{"compound": "c-silicon", "system": "Vac(Si)-mediated Sb(Si) diffusion, path: the lowest for long-range travel, charge +1", "method": "r2SCAN", "remark": "a rival form or path lies close; this method missed its lab check", "minimum eigenvalue of ΔP_ij = P_ij(saddle) − ⟨P_ij(ground state)⟩, averaged over orientations, P being the elastic dipole tensor (positive for expansion) [eV]": -5.6, "ΔP_2 (ΔP_1 ≤ ΔP_2 ≤ ΔP_3), principal values of the saddle-point elastic dipole minus the orientation-averaged ground-state dipole, positive = expansive [eV]": 3.3, "largest eigenvalue of ΔP_ij = P_ij(saddle) − ⟨P_ij(ground state)⟩ averaged over orientations (positive for lattice expansion) [eV]": 5.6}